PrCo2In [Pmma, No. 51] | r2SCAN | volume: 19.7 Å³ per atom
MgFeGaO4 [Imma] | PBEsol+DMFT at 600 K | share of one kind of magnetic ion in the states at the poorer edge of the gap by DMFT: 41 %
AgCuZnGeTe4 [I-4], (121) surface | r2SCAN | surface energy: 0.35 J/m²
AcBi3S6 [P21/m, No. 11], (100) slab | r2SCAN+rVV10 | surface energy: 0.51 J/m²
NaPbF3 [R3c, No. 161] | HSE06 | theoretical band gap: 5.74 eV
MgTeO4 [P2/c, No. 13] | AFQMC on cohesion (against r2SCAN) | correction by AFQMC to the cohesive energy: -0.05 eV per atom
Hf2(CN2)N2 [P-3m1, No. 164] | HSE06 | theoretical least direct gap: 3.87 eV | theoretical band gap with spin-orbit coupling: 3.54 eV
Mn3Sb5O9I3 [P-1, No. 2] | r2SCAN+U+rVV10 | bulk modulus: 24 GPa
YScO3 [Ibca, No. 73], (111) slab | r2SCAN | ionization potential: 5.85 eV
InGeTe3 [P-31m, No. 162] | G0W0 with spin-orbit coupling | theoretical band gap: 0.92 eV
CuAu-I-type MnPt | r2SCAN with spin-orbit coupling in second variation | orbital moment of the most magnetic atom in r2SCAN: 0.021 μB
SrCaSn [Pnma, No. 62] | QSGW with the vertex | band gap by QSGW with the vertex: 0.82 eV | least direct gap by QSGW with the vertex: 0.82 eV
Zr3WN6 [Ia-3, No. 206] | HSE06 | theoretical least direct gap: 1.86 eV
Mg5CdO6 [C2/m, No. 12] | HSE06 | theoretical band gap: 4.55 eV
β-ZnB4O7 | r2SCAN | bulk modulus: 237 GPa
MnGaAl [P4/nmm], (111) surface | r2SCAN | surface energy: 1.37 J/m²